First-principles data

[r2SCAN on r2SCAN+rVV10 geometries] bare TiN(100) surface, surface Ti atom (bonded to 5 N, and to Se of the adsorbate; 0.1 Å below the adsorbate-free surface's top heavy atom) beside intact adsorbed H2Se, θ = 0.86 nm⁻²: ground-state q_Bader(Ti) = 1.80 e, final-state Bader charge of Ti, including the core-hole charge = 1.43 e
[r2SCAN] single interstitial Ti atom in a-Pd80Si20, starting positions at the largest voids, after relaxation, mean over sites (remark: a learned potential made the glass): Bader charge of Ti at the saddle point of the lowest-barrier hop = 1.56 e, atomic volume of Ti from Bader analysis, saddle point of the easiest hop = 9.4 Å³, m_Ti at the transition state (TS) of the lowest-barrier hop = 0 μ_B, distance from Ti to its nearest atom at the easiest hop's saddle = 2.38 Å
[r2SCAN on r2SCAN+rVV10 geometries] bare Ti(0001), surface Ti atom (bonded to 9 Ti, and to O of the adsorbate; level with the adsorbate-free surface's top heavy atom; one of 6 alike) beside reacted RuO4 (split into ORu (on Ti) and 3 × O (on Ti)), coverage 0.84 per nm² (remark: other products may be lower): ground-state q_Bader(Ti) = 0.22 e, final-state Bader charge of Ti, including the core-hole charge = -0.29 e, full span of initial-state Ti 2p3/2 XPS shifts within the set of like atoms (highest − lowest) = 0.19 eV
[r2SCAN on r2SCAN+rVV10 geometries] chlorinated rutile TiO2(110), with 2.6 terminal Cl and 2.6 bridging Cl per nm², surface Ti atom (bonded to 5 O, and to O of the adsorbate; 2.7 Å below the adsorbate-free surface's top heavy atom; one of 2 alike) beside intact adsorbed RuO4, θ = 0.87 nm⁻² (remark: less sure, as electrons probably drifted into a level that the hole pulls down): final-state Bader charge of Ti, including the core-hole charge = 2.09 e